* intermetallic YZr$_{2}$Zn$_{9}$ [C2/m, no. 12], Ta substitutional on Zr, sublattice concentration 1/6: r²SCAN substitution energy 0.88 eV
* Y$_{5}$Te (yttrium telluride) [P4/mmm, no. 123], P substitutional on Te, sublattice concentration 1/4: OFR2 substitution energy 0.27 eV
* kotulskite (PdTe) [P63/mmc], P substituting for Pd, 1 in 16: r²SCAN substitution energy 1.89 eV
* pyrite-type PtN$_{2}$, Zn substitutional on N, sublattice concentration 1/16: GGA-PBEsol substitution energy 5.14 eV